Simulation summary

Calculations on a surface W atom (bonded to O and 10 W, and to N of the adsorbate; 1.1 Å below the adsorbate-free surface's top heavy atom) beside the adsorbed product of the step NH3 → NH2* + H* (NH3 dissociates at a bond to H) on W(110) surface with a 1/2 ML (2×1) oxygen overlayer in threefold sites (coverage 0.88 per nm²) with r2SCAN ΔSCF on r2SCAN+rVV10 geometries (remark: its lab check passed, but had no case like this; the product may have lower forms) yield an EB(W 4f7/2) (EF = 0, calibrated to one experimental line) of 31.70 eV, a W 4f7/2 CLS relative to the substrate component of 0.31 eV, a W 4f7/2 XPS shift due to initial-state effects, measured from the substrate's own peak of 0.44 eV and a final-state component of the W 4f7/2 CLS (referenced to the substrate line) of -0.13 eV.